## NbRuIrCo (space group Pmmm), +1.6% biaxial strain in the (001) plane
r²SCAN results
distance from niobium to the furthest atom in its first coordination sphere: 2.714 Å
out-of-plane strain normal to (001): -1.450 %